Fr$_4$K$_2$I$_5$Cl [P$\bar{3}$m1, #164] by r2SCAN => density 4.296 g/cm³, mean distance to the nearest neighbour 3.721 Å, lattice constant a 5.286 Å, lattice constant c 26.20 Å, mean distance from I to its 6 nearest neighbours 3.852 Å, mean distance from Cl to its 6 nearest neighbours 3.353 Å
inverse perovskite Sr$_3$SnO, substitutional F impurity at the O site (F$_{O}$), substituted fraction x = 1/7 by r2SCAN => substitution energy 0.66 eV
N$_2$SI$_2$ [P2$_1$/c, #14] by rev-vdW-DF2 => volume 27.3 Å³ per atom
Sr$_2$AgAl [P2$_1$/m, #11] by PET-OMat-S (machine-learned potential) (remark: doubtful: it relaxed to a cell whose proportions differ from the given one's by over 8%) => bulk modulus 27 GPa
Cr3Si-type Nb$_3$Si, substitutional Pd impurity at the Si site (Pd$_{Si}$), substituted fraction x = 1/8 by PBEsol => substitution energy 1.01 eV
HfNbTi$_3$C$_5$ [R3m, #160] by HSE12 => density of states within about 0.4 eV of the Fermi level 0.149 states/eV per atom
RuCo$_5$Ni (11$\bar{2}$0) surface [R3m, #160], 5.0-Å-thick slab by PBEsol => work function 4.53 eV
Ga$_6$P$_2$As$_3$Sb [Pmm2, #25] by r2SCAN => volume 22.8 Å³ per atom
Rb$_2$MnI$_6$ (111) surface [Fm$\bar{3}$m, #225], 12.8-Å-thick slab by HSE06 => computed band gap 0.19 eV
Hf3TiC2N2 [C2/m] by N12 => density of states within about 0.4 eV of the Fermi level 0.279 states/eV per atom
NiCu2 [P-3m1], (0001) surface, 12.2 Å film by LDA => work function 5.31 eV
HgP$_2$ (001) surface [P4$_3$2$_1$2, #96], 4.9-Å-thick slab by HISS => computed band gap 2.08 eV
Sr$_6$IrRhC$_6$P$_4$N$_2$ [Pm, #6] by r2SCAN => elastic Debye temperature 248.3 K
HfSnO$_4$, (001) film, about 10 Å thick, orientation given in the ordered crystal's axes, with selenium in place of the outermost oxygen by HSE06 => computed band gap 0.88 eV
HfH2Se2 [P-1], neutral Se vacancy, 35-atom cell by r2SCAN => mean outward shift of the defect site's first shell of neighbours 0.380 Å, largest shift of a host atom 0.395 Å
KMo2O2Cl7 [C2/c], S substituting for Cl (site 4 of 4), 1 in 14 by HSE06 => computed widest gap near the Fermi level 2.517 eV, computed gap between filled and empty levels 2.517 eV, net spin moment of the cell 3 μB, largest spin moment on one atom 0.465 μB
K$_6$MnTe$_4$ [P6$_3$mc, #186] by PBE0 => computed widest gap near the Fermi level 3.018 eV, computed gap between filled and empty levels 3.018 eV, largest spin moment on one atom 4.612 μB
Hf$_3$Fe$_2$Cu [P4/mmm, #123], substitutional Ni impurity at the Fe site (Ni$_{Fe}$), substituted fraction x = 1/8 by v2-sregTM (remark: doubtful: the run may have ended in a false, metastable or unconverged electronic or spin state) => spin polarisation near the Fermi level 0.58 %, net spin moment of the cell 0.202 μB, largest spin moment on one atom 0.177 μB
Ti$_4$C$_2$SbP (11$\bar{2}$0) surface [P$\bar{6}$m2, #187], 7.9-Å-thick slab by r2SCAN+SOC => work function 4.11 eV
ZrMoGe (100) surface [Pnma, #62], 7.0-Å-thick slab by PBEsol => surface energy 2.88 J/m²
V$_4$ZnAlC$_2$ (11$\bar{2}$0) surface [P$\bar{6}$m2, #187], 5.8-Å-thick slab by HSE06 => density of states within about 0.2 eV of the Fermi level 0.421 states/eV per atom
YSc$_5$C$_2$ [C2/m, #12] by LDA => density of states within about 0.4 eV of the Fermi level 1.141 states/eV per atom
Mg$_{14}$InBi [P$\bar{6}$m2, #187] by r2SCAN+rVV10 => density of states within about 0.4 eV of the Fermi level 0.387 states/eV per atom
BaTiAs$_2$O$_8$ [P$\bar{3}$, #147] by HSE06 => computed band gap 4.54 eV
Sr2MnGe2OS6 [P-421m], P substituting for O, 1 in 4 by PBEsol (remark: not the ground state) => net spin moment of the cell 19 μB, largest spin moment on one atom 3.962 μB
Li$_5$CuO$_4$ (100) surface [C2/m, #12], 8.9-Å-thick slab by HSEsol => electron affinity 4.15 eV
Cd$_2$Sn$_3$ZnO$_6$ [Cm, #8], neutral Cu interstitial (Cu$_{i}$), periodic cell with 24 atoms by r2SCAN+D3(BJ) => largest shift of a host atom 0.618 Å
CaMg3 [P63/mmc], (10-11) surface, 7.9 Å film by HSE06 => density of states within about 0.2 eV of the Fermi level 0.643 states/eV per atom
ZrSnTeS3, sheet by BEEF-vdW (remark: doubtful) => work function 5.84 eV
pentaniobium trisilicide [Fmmm, #69], substitutional Zn impurity at the Nb site (Zn$_{Nb}$) (site 3 of 3), substituted fraction x = 1/20 by SevenNet-l3i5 (machine-learned potential) => substitution energy 1.62 eV
PtCu$_2$ (001) surface [I4$_1$/amd, #141], 11.1-Å-thick slab by r2SCAN+SOC => work function 5.25 eV
ScAuZnIn (110) surface [F$\bar{4}$3m, #216], 9.4-Å-thick slab by r2SCAN => surface energy 0.95 J/m²